Computed values

| Crystal | Case | Functional | Remark | Oxygen-17 quadrupolar coupling C_Q [MHz] |
|---|---|---|---|---|
| low-density non-crystalline InGaZnO4 (mass density 5.53 g/cm³) | O atom (bonded to 1 In and 2 Ga at 1.84 to 2.15 Å), melt-quench model no. 4, without defects | r2SCAN with semicore states | such values missed their lab check; a learned potential made the glass | 5.25 |